Pb3Sn2Se4Te (R3m), +4.5% shear strain between [0001] and [1-100] by DFT (r2SCAN) (remark: without LO-TO splitting) => highest-frequency Γ mode without LO–TO splitting 160 cm-1
ScIn₂YN₄ (R3m, No. 160) by DFT (PBEsol) => bulk modulus B 183 GPa